First-principles data

DFT-PBEsol predicts that Ga₂LaY [No. 123] has an atomic volume of 23.7 Å³ per atom.

In experiments on B4Mn3 (Immm), the band gap is 0 eV (metallic, no gap). DFT-HSE06 gives B₄Mn₃ [No. 12] a theoretical Eg of 0.00 eV.

DFT-PBEsol gives B replacing N (site 1 of 5) in CN₅Nb₄Ti₂ [No. 1] (1 in 15) a DOS within ~0.4 eV of EF of 0.413 states/eV per atom.

DFT-PBEsol gives a neutral Al vacancy (11-fold site) in CaPd4Al6 [P-6m2] (33-atom cell) a DOS within ~0.4 eV of EF of 0.385 states/eV per atom.

DFT-r2SCAN gives the AuBa₂(1 0 0) surface [No. 140] (7.8 Å film) a DOS within ~0.2 eV of EF of 0.790 states/eV per atom.

DFT-r2SCAN predicts that Cd₄Se₅TeZn₂ [No. 8] has a lattice parameter a of 15.84 Å, a unit-cell parameter b of 4.266 Å and a length of lattice vector c of 10.21 Å.

WC gives the BiO₃Y(0001) surface [No. 148] (9.8 Å film) a valence band maximum below the vacuum level of 6.32 eV.

rMS-RPBEl predicts that Bi substituting for Sb in CuSbS [Pnma] (1 in 8) (remark: doubtful: it includes the strain energy of another functional's geometry) has an energy of substitution of 0.14 eV.